Relaxed structures from a DFT study of these cases:
- In on Si's site with added H near the interface of pseudomorphic Si0.75Ge0.25 on Si(001)
- In on Si's site near the interface of pseudomorphic Si0.75Ge0.25 on Si(001)

They can include metastable forms and reference structures, such as a clean host or a free molecule. Learned potentials proposed many of the starting structures, and made any amorphous part.

A periodic cell (Ge30InSi209, charge -1), relaxed in HSE06:
240
Lattice="12.174 0 0 0 12.174 0 0 0 32.9198" pbc="T T T"
Si 7.915 0.599 0.686
Si 11.564 1.855 0.693
Si 3.037 3.031 0.711
Si 6.679 4.289 0.689
Ge 10.343 5.476 0.714
Si 1.83 6.684 0.708
Si 5.469 7.927 0.708
Ge 9.121 9.136 0.713
Ge 0.63 10.306 0.69
Si 4.27 11.565 0.716
Ge 0.014 0.025 2.087
Si 3.66 1.215 2.079
Ge 7.31 2.445 2.082
Si 10.969 3.633 2.105
Si 2.405 4.85 2.059
Si 6.106 6.11 2.054
Si 9.752 7.31 2.12
Si 1.232 8.477 2.108
Si 4.857 9.739 2.088
Si 8.47 10.98 2.087
Ge 4.248 5.497 3.436
Si 7.911 6.712 3.435
Si 1.866 0.61 3.466
Si 5.469 1.796 3.46
Si 9.164 3.031 3.476
Si 0.602 4.276 3.459
Si 11.582 7.894 3.476
Si 3.04 9.136 3.466
Si 6.67 10.355 3.46
Ge 10.305 11.57 3.497
Si 6.088 0.004 4.838
Si 3.609 7.319 4.839
Si 7.295 8.518 4.787
Si 10.975 9.708 4.827
Si 2.468 10.975 4.823
Si 9.718 1.247 4.894
Ge 1.209 2.435 4.868
Ge 4.869 3.626 4.877
Ge 8.533 4.88 4.853
Si 0.005 6.077 4.856
Si 7.886 0.643 6.221
Si 1.821 6.682 6.223
Ge 5.479 7.884 6.202
Ge 9.136 9.078 6.201
Ge 0.62 10.369 6.222
Si 4.261 11.618 6.198
Si 11.532 1.827 6.27
Si 3.029 3.05 6.285
Si 6.708 4.253 6.263
Si 10.384 5.465 6.252
Si 12.171 0.03 7.642
Si 3.656 1.226 7.618
Si 7.304 2.44 7.619
Si 10.96 3.651 7.638
Si 2.428 4.879 7.622
Si 6.081 6.053 7.622
Si 9.722 7.246 7.619
Si 1.207 8.498 7.582
Ge 4.879 9.786 7.597
Ge 8.541 10.977 7.611
Si 1.831 0.634 8.985
Si 5.476 1.856 8.977
Si 9.127 3.029 8.992
Si 0.613 4.268 9.001
Si 4.262 5.447 8.983
Si 7.904 6.646 8.973
Ge 11.554 7.916 9.004
Ge 3.003 9.145 9
Si 6.711 10.353 8.996
Si 10.377 11.576 9.024
Si 8.49 4.84 10.348
Ge 6.114 0.024 10.37
Si 9.732 1.213 10.365
Si 1.254 2.455 10.356
Si 4.868 3.649 10.373
Si 0.026 6.075 10.386
Ge 3.658 7.267 10.408
Ge 7.316 8.502 10.374
Si 10.951 9.764 10.413
Si 2.368 10.991 10.368
Ge 11.591 1.797 11.745
Si 3.047 3.065 11.749
Si 6.693 4.252 11.741
Ge 10.319 5.508 11.736
Si 7.95 0.621 11.779
Si 1.808 6.673 11.795
Si 5.499 7.872 11.792
Si 9.136 9.16 11.78
Si 0.605 10.344 11.77
Ge 4.212 11.583 11.752
Si 3.614 1.255 13.134
Si 7.316 2.443 13.112
Si 2.447 4.865 13.149
Si 6.106 6.055 13.144
Si 9.696 7.338 13.142
Si 1.238 8.526 13.124
Ge 10.957 3.658 13.179
Ge 4.867 9.716 13.17
Si 8.529 10.972 13.153
Si 0.009 12.134 13.164
Si 1.835 0.592 14.499
Ge 5.475 1.831 14.525
Si 9.081 3.054 14.52
Si 0.647 4.264 14.53
Si 4.28 5.47 14.507
Si 7.903 6.7 14.525
Ge 11.553 7.945 14.512
Si 6.715 10.365 14.531
Si 10.354 11.549 14.523
Si 3.017 9.106 14.551
Ge 9.719 1.218 15.913
Ge 1.226 2.418 15.922
Si 4.867 3.681 15.921
Si 8.501 4.862 15.881
Ge 0.014 6.077 15.941
Si 3.676 7.278 15.88
Si 7.294 8.538 15.877
Si 10.948 9.768 15.932
Si 2.44 10.969 15.875
Si 6.087 12.152 15.923
Si 9.098 9.13 17.249
Si 0.637 10.377 17.247
Si 7.882 0.592 17.31
Si 11.555 1.828 17.327
Si 3.072 3.055 17.306
Si 6.691 4.276 17.277
Si 10.292 5.446 17.267
Si 1.895 6.702 17.28
Si 5.483 7.918 17.26
Si 4.256 11.553 17.27
Si 3.664 1.209 18.643
Si 7.293 2.444 18.644
Si 6.047 6.087 18.646
Si 9.614 7.267 18.553
Si 1.347 8.572 18.551
Si 4.907 9.746 18.643
Si 10.938 3.661 18.666
Si 2.418 4.866 18.665
Si 8.541 10.95 18.655
Si 0.007 12.164 18.658
Si 1.844 0.582 20.009
Si 5.479 1.826 20.012
Si 9.107 3.069 20.017
Si 0.606 4.22 20.031
Si 4.239 5.468 20.014
Si 7.866 6.702 19.989
In 11.57 7.912 20.002
Si 3.09 9.135 19.99
Si 6.719 10.356 20.009
Si 10.345 11.604 20.029
Si 6.091 0.001 21.372
Si 9.725 1.252 21.367
Si 1.228 2.397 21.365
Si 4.868 3.65 21.374
Si 8.514 4.899 21.367
Si 3.645 7.3 21.369
Si 7.307 8.53 21.372
Si 2.44 10.934 21.368
Si 0.04 5.966 21.465
Si 10.917 9.859 21.463
Si 7.913 0.61 22.736
Si 11.564 1.826 22.734
Si 3.041 3.041 22.733
Si 6.698 4.265 22.73
Si 5.476 7.914 22.725
Si 4.259 11.563 22.728
Si 10.346 5.449 22.758
Si 1.844 6.668 22.761
Si 9.112 9.16 22.761
Si 0.607 10.379 22.758
Si 0.013 0.019 24.118
Si 3.652 1.217 24.093
Si 7.303 2.436 24.094
Si 10.941 3.634 24.117
Si 2.461 4.862 24.119
Si 6.088 6.089 24.092
Si 9.743 7.307 24.085
Si 1.211 8.521 24.085
Si 4.866 9.738 24.091
Si 8.495 10.964 24.122
Si 7.92 6.695 25.447
Si 3.036 9.132 25.446
Si 1.831 0.63 25.471
Si 5.477 1.826 25.453
Si 9.124 3.023 25.471
Si 0.609 4.263 25.454
Si 4.279 5.47 25.47
Si 11.564 7.914 25.451
Si 6.675 10.355 25.472
Si 10.346 11.567 25.457
Si 6.072 0.004 26.826
Si 9.734 1.207 26.831
Si 1.222 2.45 26.828
Si 4.881 3.647 26.824
Si 8.52 4.865 26.813
Si -0.001 6.089 26.812
Si 3.652 7.307 26.807
Si 7.304 8.519 26.811
Si 10.955 9.739 26.812
Si 2.434 10.961 26.811
Si 7.904 0.601 28.183
Si 11.567 1.83 28.18
Si 3.05 3.053 28.182
Si 6.701 4.254 28.182
Si 10.346 5.473 28.17
Si 1.828 6.7 28.169
Si 5.478 7.91 28.167
Si 9.129 9.131 28.172
Si 0.609 10.35 28.169
Si 4.249 11.57 28.183
Si 0.005 0.001 29.531
Si 3.648 1.224 29.543
Si 7.302 2.428 29.543
Si 10.956 3.655 29.541
Si 2.439 4.88 29.534
Si 6.078 6.084 29.531
Si 9.733 7.3 29.525
Si 1.221 8.527 29.529
Si 4.872 9.735 29.525
Si 8.518 10.953 29.539
Si 1.825 0.611 30.899
Si 5.473 1.827 30.906
Si 9.127 3.038 30.897
Si 0.617 4.267 30.892
Si 4.257 5.483 30.903
Si 7.902 6.696 30.884
Si 11.563 7.908 30.875
Si 3.054 9.125 30.889
Si 6.689 10.347 30.892
Si 10.351 11.573 30.886
Si 8.494 4.867 32.237
Si 0.02 6.099 32.245
Si 7.273 8.513 32.243
Si 10.954 9.734 32.218
Si 2.475 10.96 32.24
Si 9.744 1.217 32.261
Si 1.218 2.44 32.256
Si 4.855 3.655 32.266
Si 3.65 7.306 32.269
Si 6.086 12.17 32.26

A periodic cell (Ge30InSi209, net moment 1 μB), relaxed in HSE06:
240
Lattice="12.174 0 0 0 12.174 0 0 0 32.9198" pbc="T T T"
Si 7.914 0.597 0.688
Si 11.562 1.853 0.695
Si 3.035 3.029 0.712
Si 6.677 4.286 0.69
Ge 10.342 5.473 0.715
Si 1.828 6.682 0.709
Si 5.467 7.924 0.708
Ge 9.119 9.133 0.714
Ge 0.628 10.305 0.692
Si 4.268 11.563 0.717
Ge 0.014 0.024 2.088
Si 3.659 1.214 2.08
Ge 7.31 2.443 2.082
Si 10.969 3.632 2.106
Si 2.405 4.849 2.06
Si 6.106 6.109 2.055
Si 9.752 7.309 2.121
Si 1.231 8.476 2.109
Si 4.856 9.737 2.088
Si 8.47 10.979 2.087
Ge 4.248 5.497 3.437
Si 7.912 6.712 3.435
Si 1.867 0.61 3.467
Si 5.469 1.796 3.46
Si 9.164 3.03 3.476
Si 0.603 4.276 3.459
Si 11.582 7.894 3.476
Si 3.04 9.136 3.465
Si 6.67 10.354 3.46
Ge 10.306 11.569 3.497
Si 6.09 0.005 4.837
Si 3.611 7.321 4.839
Si 7.297 8.519 4.786
Si 10.976 9.71 4.826
Si 2.47 10.976 4.822
Si 9.721 1.247 4.893
Ge 1.211 2.436 4.867
Ge 4.87 3.627 4.876
Ge 8.535 4.881 4.852
Si 0.007 6.079 4.855
Si 7.888 0.645 6.22
Si 10.387 5.467 6.25
Si 1.824 6.685 6.223
Ge 5.482 7.887 6.201
Ge 9.138 9.081 6.2
Ge 0.623 10.371 6.221
Si 4.264 11.62 6.198
Si 11.536 1.829 6.268
Si 3.032 3.052 6.284
Si 6.71 4.256 6.261
Si 0.001 0.034 7.64
Si 3.659 1.229 7.617
Si 7.307 2.444 7.616
Si 10.963 3.654 7.634
Si 2.432 4.882 7.621
Si 6.084 6.057 7.62
Si 9.726 7.25 7.616
Si 1.211 8.501 7.58
Ge 4.884 9.791 7.596
Ge 8.544 10.981 7.609
Si 1.835 0.638 8.983
Si 5.481 1.861 8.974
Si 9.133 3.033 8.988
Si 0.618 4.272 8.997
Si 4.267 5.451 8.981
Si 7.909 6.65 8.969
Ge 11.558 7.92 9.001
Ge 3.008 9.149 8.998
Si 6.716 10.36 8.995
Si 10.381 11.58 9.022
Si 8.496 4.846 10.343
Ge 6.121 0.034 10.37
Si 9.736 1.22 10.362
Si 1.259 2.461 10.352
Si 4.875 3.655 10.371
Si 0.032 6.081 10.381
Ge 3.663 7.272 10.404
Ge 7.321 8.508 10.37
Si 10.956 9.768 10.409
Si 2.373 10.996 10.366
Ge 11.597 1.803 11.74
Si 3.053 3.072 11.744
Si 6.703 4.257 11.738
Ge 10.326 5.514 11.73
Ge 4.218 11.591 11.748
Si 7.958 0.632 11.78
Si 1.814 6.679 11.791
Si 5.507 7.877 11.788
Si 9.14 9.167 11.775
Si 0.61 10.35 11.765
Si 3.619 1.264 13.129
Si 7.326 2.457 13.117
Si 2.455 4.872 13.145
Si 6.115 6.061 13.138
Si 9.702 7.345 13.134
Si 1.244 8.532 13.118
Si 8.533 10.979 13.148
Ge 10.963 3.666 13.174
Ge 4.871 9.722 13.163
Si 0.014 12.142 13.159
Si 1.841 0.599 14.493
Ge 5.481 1.839 14.521
Si 9.098 3.07 14.528
Si 0.656 4.267 14.524
Si 4.292 5.475 14.502
Si 7.915 6.709 14.523
Ge 11.559 7.953 14.504
Si 3.024 9.112 14.546
Si 6.72 10.375 14.527
Si 10.357 11.56 14.515
Ge 9.723 1.225 15.912
Ge 1.234 2.425 15.92
Si 4.875 3.689 15.919
Si 8.51 4.884 15.894
Ge 0.027 6.086 15.929
Si 3.688 7.284 15.869
Si 7.293 8.543 15.871
Si 10.953 9.778 15.919
Si 2.445 10.976 15.866
Si 6.087 12.16 15.918
Si 9.105 9.156 17.244
Si 0.638 10.388 17.235
Si 7.879 0.603 17.302
Si 11.561 1.832 17.322
Si 3.081 3.058 17.304
Si 6.701 4.282 17.281
Si 10.329 5.458 17.285
Si 1.914 6.697 17.269
Si 5.49 7.924 17.26
Si 4.256 11.558 17.265
Si 9.579 7.285 18.541
Si 1.343 8.573 18.522
Si 3.665 1.211 18.642
Si 7.293 2.448 18.646
Si 6.053 6.093 18.642
Si 4.896 9.748 18.637
Si 10.946 3.659 18.674
Si 2.429 4.869 18.664
Si 8.523 10.964 18.653
Si 0.007 12.169 18.655
Si 1.843 0.582 20.006
Si 5.478 1.825 20.012
Si 9.108 3.068 20.018
Si 0.62 4.213 20.033
Si 4.25 5.469 20.02
Si 7.871 6.704 20.015
In 11.603 7.909 20.017
Si 3.082 9.128 19.991
Si 6.707 10.356 20.009
Si 10.335 11.612 20.017
Si 6.081 0 21.373
Si 9.717 1.253 21.373
Si 1.229 2.391 21.371
Si 4.868 3.647 21.379
Si 8.514 4.889 21.378
Si 3.636 7.296 21.37
Si 7.287 8.535 21.381
Si 2.431 10.93 21.362
Si 0.032 5.951 21.471
Si 10.869 9.867 21.458
Si 7.905 0.604 22.738
Si 11.56 1.818 22.734
Si 3.041 3.034 22.738
Si 6.694 4.259 22.736
Si 5.464 7.908 22.734
Si 0.602 10.353 22.743
Si 4.251 11.556 22.729
Si 10.342 5.438 22.771
Si 1.844 6.66 22.768
Si 9.092 9.15 22.776
Si 12.17 0.003 24.108
Si 3.646 1.208 24.095
Si 7.298 2.43 24.099
Si 10.938 3.623 24.125
Si 2.457 4.852 24.124
Si 6.082 6.084 24.097
Si 9.737 7.299 24.093
Si 1.201 8.509 24.087
Si 4.855 9.734 24.095
Si 8.482 10.965 24.13
Si 3.029 9.125 25.449
Si 1.822 0.614 25.464
Si 5.471 1.817 25.456
Si 9.118 3.014 25.477
Si 0.606 4.254 25.459
Si 4.275 5.464 25.475
Si 7.913 6.688 25.454
Si 11.558 7.906 25.458
Si 6.665 10.347 25.478
Si 10.339 11.557 25.461
Si 9.729 1.199 26.837
Si 1.214 2.437 26.826
Si 4.876 3.639 26.827
Si 8.515 4.858 26.817
Si 12.169 6.081 26.817
Si 3.646 7.301 26.81
Si 7.298 8.513 26.816
Si 10.949 9.732 26.818
Si 2.425 10.954 26.813
Si 6.065 12.172 26.831
Si 7.899 0.593 28.187
Si 11.562 1.822 28.183
Si 3.044 3.042 28.181
Si 6.696 4.248 28.185
Si 10.342 5.467 28.174
Si 1.823 6.694 28.172
Si 5.472 7.904 28.17
Si 9.123 9.125 28.176
Si 0.604 10.344 28.174
Si 4.243 11.563 28.185
Si 3.643 1.218 29.546
Si 7.298 2.423 29.545
Si 10.952 3.649 29.544
Si 2.434 4.872 29.534
Si 6.074 6.078 29.533
Si 9.729 7.294 29.529
Si 1.217 8.521 29.532
Si 4.867 9.73 29.528
Si 8.514 10.948 29.543
Si 0.001 12.17 29.535
Si 1.822 0.606 30.903
Si 5.47 1.823 30.908
Si 9.124 3.034 30.9
Si 0.614 4.261 30.894
Si 4.253 5.477 30.903
Si 7.898 6.692 30.886
Si 11.56 7.903 30.878
Si 3.05 9.121 30.892
Si 6.685 10.342 30.895
Si 10.348 11.568 30.89
Si 8.491 4.863 32.239
Si 0.017 6.095 32.246
Si 7.271 8.509 32.245
Si 10.951 9.731 32.221
Si 2.473 10.957 32.243
Si 9.742 1.214 32.263
Si 1.216 2.436 32.258
Si 4.853 3.651 32.267
Si 3.647 7.302 32.27
Si 6.084 12.167 32.262

A periodic cell (Ge30InSi209, charge +1), relaxed in HSE06:
240
Lattice="12.174 0 0 0 12.174 0 0 0 32.9198" pbc="T T T"
Si 7.915 0.596 0.688
Si 11.564 1.852 0.695
Si 3.037 3.029 0.713
Si 6.678 4.285 0.69
Ge 10.343 5.471 0.715
Si 1.829 6.68 0.708
Si 5.467 7.921 0.707
Ge 9.12 9.131 0.714
Ge 0.63 10.303 0.692
Si 4.269 11.561 0.717
Ge 0.013 0.024 2.088
Si 3.659 1.214 2.08
Ge 7.309 2.444 2.082
Si 10.969 3.632 2.107
Si 2.405 4.85 2.06
Si 6.105 6.109 2.055
Si 9.752 7.309 2.12
Si 1.231 8.476 2.109
Si 4.856 9.737 2.087
Si 8.469 10.979 2.087
Ge 4.25 5.498 3.438
Si 7.913 6.712 3.436
Si 1.868 0.61 3.467
Si 5.471 1.797 3.46
Si 9.166 3.031 3.476
Si 0.605 4.277 3.459
Si 11.584 7.894 3.476
Si 3.041 9.137 3.465
Si 6.67 10.355 3.459
Ge 10.307 11.569 3.496
Si 6.089 0.006 4.838
Si 3.61 7.324 4.84
Si 7.296 8.522 4.787
Si 10.976 9.712 4.826
Si 2.469 10.977 4.823
Si 9.72 1.249 4.893
Ge 1.211 2.438 4.867
Ge 4.87 3.629 4.876
Ge 8.534 4.883 4.852
Si 0.007 6.081 4.855
Si 7.889 0.647 6.22
Si 10.388 5.469 6.25
Si 1.825 6.688 6.224
Ge 5.484 7.889 6.201
Ge 9.139 9.083 6.2
Ge 0.624 10.374 6.221
Si 4.264 11.623 6.198
Si 11.537 1.831 6.267
Si 3.033 3.054 6.284
Si 6.712 4.258 6.261
Si 0 0.037 7.639
Si 3.659 1.233 7.617
Si 7.307 2.448 7.617
Si 10.963 3.657 7.634
Si 2.43 4.885 7.621
Si 6.083 6.06 7.62
Si 9.724 7.253 7.615
Si 1.21 8.506 7.58
Ge 4.883 9.796 7.597
Ge 8.544 10.986 7.61
Si 1.836 0.641 8.983
Si 5.483 1.864 8.974
Si 9.134 3.037 8.988
Si 0.618 4.275 8.997
Si 4.268 5.453 8.981
Si 7.91 6.654 8.969
Ge 11.559 7.923 9.001
Ge 3.01 9.153 8.999
Si 6.718 10.363 8.996
Si 10.383 11.584 9.022
Si 8.496 4.85 10.343
Ge 6.121 0.04 10.372
Si 9.735 1.225 10.363
Si 1.258 2.466 10.353
Si 4.874 3.66 10.372
Si 0.031 6.085 10.381
Ge 3.662 7.276 10.403
Ge 7.319 8.512 10.37
Si 10.954 9.773 10.409
Si 2.371 11.001 10.366
Ge 11.599 1.806 11.74
Si 3.055 3.076 11.744
Si 6.705 4.261 11.739
Ge 10.328 5.518 11.731
Ge 4.219 11.594 11.748
Si 7.96 0.637 11.782
Si 1.815 6.683 11.79
Si 5.508 7.88 11.787
Si 9.14 9.171 11.775
Si 0.61 10.353 11.765
Si 3.618 1.27 13.129
Si 7.326 2.465 13.121
Si 2.454 4.878 13.145
Si 6.114 6.066 13.138
Si 9.7 7.35 13.134
Si 1.242 8.537 13.117
Si 8.531 10.984 13.149
Ge 10.962 3.673 13.175
Ge 4.868 9.726 13.161
Si 0.012 12.148 13.161
Si 1.842 0.602 14.492
Ge 5.482 1.842 14.521
Si 9.103 3.076 14.534
Si 0.659 4.27 14.525
Si 4.294 5.478 14.502
Si 7.917 6.713 14.524
Ge 11.56 7.956 14.503
Si 3.024 9.115 14.544
Si 6.718 10.378 14.525
Si 10.357 11.562 14.515
Ge 9.722 1.23 15.914
Ge 1.233 2.43 15.922
Si 4.874 3.693 15.919
Si 8.509 4.896 15.901
Ge 0.023 6.093 15.931
Si 3.684 7.289 15.869
Si 7.287 8.548 15.866
Si 10.949 9.782 15.92
Si 2.444 10.98 15.866
Si 6.083 12.164 15.916
Si 9.1 9.156 17.239
Si 0.639 10.389 17.232
Si 7.878 0.605 17.3
Si 11.562 1.835 17.323
Si 3.083 3.06 17.305
Si 6.702 4.284 17.282
Si 10.334 5.468 17.294
Si 1.915 6.699 17.271
Si 5.491 7.925 17.258
Si 4.257 11.559 17.264
Si 1.341 8.58 18.528
Si 3.665 1.213 18.643
Si 7.291 2.45 18.646
Si 6.045 6.095 18.641
Si 9.572 7.3 18.551
Si 4.897 9.75 18.635
Si 8.518 10.966 18.649
Si 10.943 3.664 18.677
Si 2.425 4.872 18.665
Si 0.008 12.172 18.654
Si 1.844 0.583 20.004
Si 5.479 1.824 20.012
Si 9.107 3.064 20.017
Si 0.62 4.215 20.033
Si 4.249 5.467 20.021
Si 7.866 6.698 20.011
In 11.603 7.897 20.006
Si 3.09 9.127 19.988
Si 6.709 10.354 20.009
Si 10.337 11.606 20.011
Si 6.08 -0.001 21.372
Si 9.716 1.25 21.375
Si 1.23 2.394 21.372
Si 4.867 3.646 21.379
Si 8.512 4.888 21.378
Si 3.634 7.295 21.37
Si 7.28 8.531 21.379
Si 2.432 10.93 21.358
Si 0.031 5.958 21.478
Si 10.861 9.871 21.461
Si 7.905 0.599 22.737
Si 11.563 1.813 22.731
Si 3.044 3.03 22.739
Si 6.696 4.256 22.737
Si 5.464 7.903 22.736
Si 0.609 10.337 22.734
Si 4.253 11.552 22.729
Si 10.342 5.433 22.771
Si 1.851 6.653 22.772
Si 9.091 9.139 22.773
Si 3.646 1.204 24.094
Si 7.297 2.428 24.099
Si 10.937 3.619 24.126
Si 2.459 4.847 24.127
Si 6.081 6.081 24.099
Si 9.735 7.294 24.096
Si 1.202 8.503 24.09
Si 4.852 9.731 24.095
Si 8.481 10.962 24.129
Si 12.165 12.169 24.101
Si 1.824 0.603 25.459
Si 5.473 1.812 25.456
Si 9.12 3.008 25.476
Si 0.608 4.248 25.458
Si 4.278 5.459 25.478
Si 7.914 6.683 25.456
Si 11.559 7.9 25.459
Si 3.031 9.12 25.452
Si 6.666 10.34 25.477
Si 10.34 11.548 25.459
Si 9.728 1.194 26.835
Si 1.212 2.43 26.822
Si 4.876 3.635 26.828
Si 8.515 4.854 26.818
Si 12.169 6.076 26.818
Si 3.646 7.296 26.812
Si 7.297 8.509 26.817
Si 10.949 9.727 26.819
Si 2.424 10.949 26.814
Si 6.066 12.168 26.83
Si 7.9 0.588 28.186
Si 11.563 1.816 28.182
Si 3.044 3.034 28.178
Si 6.698 4.243 28.185
Si 10.344 5.462 28.174
Si 1.825 6.689 28.173
Si 5.474 7.899 28.172
Si 9.125 9.12 28.177
Si 0.605 10.339 28.174
Si 4.245 11.559 28.185
Si 3.643 1.215 29.545
Si 7.299 2.419 29.545
Si 10.953 3.644 29.543
Si 2.433 4.866 29.532
Si 6.074 6.074 29.533
Si 9.729 7.291 29.529
Si 1.217 8.517 29.533
Si 4.866 9.727 29.528
Si 8.514 10.944 29.543
Si 0.001 12.166 29.536
Si 1.823 0.603 30.903
Si 5.471 1.819 30.908
Si 9.126 3.03 30.899
Si 0.615 4.257 30.894
Si 4.253 5.472 30.901
Si 7.9 6.688 30.886
Si 11.562 7.9 30.879
Si 3.051 9.117 30.892
Si 6.686 10.339 30.895
Si 10.349 11.565 30.89
Si 8.492 4.861 32.239
Si 0.017 6.093 32.246
Si 7.27 8.507 32.245
Si 10.951 9.729 32.221
Si 2.473 10.955 32.243
Si 9.742 1.212 32.263
Si 1.217 2.434 32.259
Si 4.853 3.649 32.267
Si 3.647 7.299 32.268
Si 6.083 12.165 32.262
